Calculated properties

Compound & Symmetry & Case & Theory & Remark & ¹⁷⁷Hf isotropic hyperfine parameter a_iso [MHz] & Axial part (A∥ − A_iso)/2 of the ¹⁷⁷Hf hyperfine tensor [MHz] \\
\hline
HfO2 & Pca21 & Si on Hf's site next to Ti on Hf's site, charge +1, spin 1/2, about C1 symmetry, nucleus: Hf with 7 O at 2.08 to 2.25 Å, 3.64 Å from the atom with the most spin & PBEsol on HSE06 geometries & a lower, rearranged state exists; the electron may be partly the host's own; the isotropic part lacks core polarization & -8.31 & 0.15 \\